When the reaction MoF6 → MoF5* + F* at a full inhibitor layer of pyridine (bound by pyridine → C5H4N* + ½ H2; 4.7 per nm²), less one molecule per cell, on pristine W(110) (cell footprint 1.48 nm²) is calculated with r²SCAN+rVV10 (remark: not checked against measurements; the inhibitors move aside, over an unknown barrier), the reaction energy (from the separated reactants to the adsorbed products) is -3.90 eV.
When the reaction O-H* + Ru(dmpd)2 → O-Ru(dmpd)* + Hdmpd (Ru(dmpd)2 = bis(2,4-dimethylpentadienyl)ruthenium) at a full inhibitor layer of acetic acid (bound by AcOH + OH* → C2H3O2* + H2O; 3.4 per nm²) on amorphous SiO$_{2}$ with 4.1×10¹⁴ OH/cm² (cell footprint 1.45 nm²) is calculated with optB88-vdW//r²SCAN+rVV10 (remark: not checked against measurements; one patch of a glass that a learned potential made; the slab has a lower form), the reaction energy (from the separated reactants to the adsorbed products) is 0.03 eV and the reaction energy (from the separated reactants to the separated products) is 0.37 eV.
When the reaction Si-H* + RuCp2 → Si-Ru(C5H5)* + CpH (RuCp2 = bis(cyclopentadienyl)ruthenium) on SiC (4H polytype, (0001) surface, one H bound to each top Si) (cell footprint 0.98 nm²) is calculated with HSE06-D3(BJ)//r²SCAN+rVV10 (remark: not checked against measurements; on the hexagonally stacked one of this polytype's two terraces), the reaction energy (from the separated reactants to the separated products) is 1.44 eV.
When AlH(acac)* → AlH* + acac* on Ru(0001) (acac: acetylacetonate) is calculated with r²SCAN+rVV10//rev-vdW-DF2 (remark: this method puts whole depositions too far uphill), the reaction energy (each species adsorbed separately) is 0.94 eV.
We ran rev-vdW-DF2 on the reaction SiH2Cl* → SiH2* + Cl* on Si-terminated CoSi2(111) (remark: not checked against measurements) and found that its reaction energy (each species adsorbed separately) is 0.02 eV.
We ran optB88-vdW//rev-vdW-DF2 on WBr5(a) → WBr4(a) + Br(a) on the Si-terminated (112) face of the tetragonal polymorph of WSi2 (remark: this method puts whole depositions too far uphill; the surface itself rearranges) and found that its reaction energy (each species adsorbed separately) is -0.63 eV.
When *NH$_{3}$ + *O → *NH$_{2}$ + *OH on Ir(111) is calculated with rev-vdW-DF2 (remark: not checked against measurements), the reaction energy (each species adsorbed separately) is 0.56 eV.
We ran r²SCAN+rVV10 on the reaction O-H* + HfCp(OMe)3 → O-Hf(C5H5)(OMe)2* + MeOH (HfCp(OMe)3 = (cyclopentadienyl)trimethoxohafnium) on β-phase Si$_{3}$N$_{4}$(0001) covered by 6.0 OH and 6.0 NH per nm² (cell footprint 1.50 nm²) (remark: not checked against measurements; the slab has a lower form) and found that its reaction energy (from the separated reactants to the adsorbed products) is -1.66 eV, its reaction energy (from the separated reactants to the separated products) is -0.94 eV and its desorption energy of the gaseous product is 0.72 eV.
When the etch step *MoCl + *Cl → MoCl2(g) (the Mo is an adatom, and takes Cl from the terrace) on Mo(110) with 3.6 Cl/nm² on the terrace (simulation cell with a 1.12 nm² cross-section parallel to the surface) is calculated with r²SCAN+rVV10 (remark: not checked against measurements), the reaction energy (to the adsorbed products, before desorption) is 0.17 eV and the reaction energy (to the adsorbed product in its lowest form found) is -0.16 eV.
When *SiH$_{2}$F → *SiHF + *H on the Si/Ti-terminated Ti$_{5}$Si$_{3}$(0001) facet is calculated with optB88-vdW//rev-vdW-DF2 (remark: not checked against measurements; the program warned about an electronic state), the reaction energy (each species adsorbed separately) is -0.68 eV.
When the reaction Ti(N(CH3)2)2* → Ti(N(CH3)2)* + N(CH3)2* on Si-terminated C54-TiSi2(111) is calculated with optB88-vdW//rev-vdW-DF2 (remark: this method puts whole depositions too far uphill), the reaction energy (each species adsorbed separately) is 0.01 eV.
When the reaction [C4H8O]H* + Hf(NMe2)4 → [C4H8O]Hf(NMe2)3* + HNMe2 (Hf(NMe2)4 = tetrakis(dimethylamido)hafnium) at a full inhibitor layer of butanal (bound by butanal + H* → C4H9O*; 3.0 per nm²), less one molecule per cell, on monoclinic ZrO$_{2}$($\bar{1}$11), hydroxylated (4.5 bridging OH per nm²) (cell footprint 1.33 nm²) is calculated with ωB97M-V//r²SCAN+rVV10 (remark: not checked against measurements), the reaction energy (from the separated reactants to the adsorbed products) is -1.82 eV.